Calculated properties

Crystal	Space group	Case	Method	Result
CoAl7	P2/m, monoclinic	+3% biaxial strain in the (001) plane, other dimensions held	EAM (force field)	energy relative to the unstrained cell 18.73 meV/atom; mean in-plane stress, positive in tension 5.641 GPa
Pb6C5	C2/m, monoclinic	-	GGA-PBEsol	mean distance from the Pb site to its 5 nearest neighbours 2.509 Å